formula & symmetry & functional & remark & excess enthalpy over a mechanical mixture of P3m1 InGa3SeS3 and P3m1 InGa3TeS3 [meV atom⁻¹] \\
\hline
Ga9In3TeSe2S9 & P31m, #157 & r2SCAN+rVV10 & doubtful: it includes the strain energy of another functional's geometry & -3.230 \\